Calculated properties

* intermetallic ScHf3Os4 (space group Im-3m), spin-orbit: if heavy: the bands' velocities (r2SCAN, with PBEsol's spin-orbit correction) plasma energy in r2SCAN 4.94 eV
* AlB2-type HfB2 (space group P6/mmm), spin-orbit: if heavy: the bands' velocities (r2SCAN, with PBEsol's spin-orbit correction) plasma energy in r2SCAN 4.63 eV